orthorhombic HfWO4 (010) surface (Cmmm), 13.9 Å film
functional: LDA
D(E) averaged from about 0.2 eV below to about 0.2 eV above EF: 0.662 states/eV per atom

fcc platinum (110) surface, 7.0 Å film
functional: PBE
D(E) averaged from about 0.2 eV below to about 0.2 eV above EF: 1.930 states/eV per atom